First-principles data

## Co at the (10-12)[1-210] symmetric tilt boundary in hexagonal close-packed Ru, replacing Ru, 2.92 solute atoms per nm²
r²SCAN results
shortest Co-Ru contact: 2.48 Å
net Bader charge of the Co solute atom: 0.16 e
expansion normal to the boundary relative to the clean boundary: -0.10 Å